First-principles data

| crystal | symmetry | system | theory | result |
|---|---|---|---|---|
| LaAuOS | Cmme, #67 | neutral La(Au) defect, supercell size: 32 atoms | HSE | calculated largest spacing between adjacent energy levels near the Fermi level 0.893 eV; calculated gap between the highest occupied and lowest unoccupied levels 0.893 eV |
| Sn3TeSeS2 | P-1 | - | PET-OMat-S (machine-learned potential) | bulk modulus B0 21 GPa |